Computed values

Calculations on LaAlGe in I41md (+1.5% uniaxial strain along [110], other dimensions held) with RPBE+D3 yield a density of states within about 0.2 eV of the Fermi energy of 0.257 states/eV per atom.

With PBE, we obtain for ordered Hf0.6Ti0.4N in Immm, #71 a density of states within about 0.2 eV of the Fermi energy of 0.391 states/eV per atom.

With PBE, we obtain for AgSn in P-6m2 (on the lattice of AgAl) a density of states within about 0.2 eV of the Fermi energy of 0.336 states/eV per atom and a mean Fermi speed of 13.30 10⁵ m/s.

Calculations on Cl3CsSc in P6_3/mmc, #194 with PBEsol yield a density of states within about 0.2 eV of the Fermi energy of 0.465 states/eV per atom.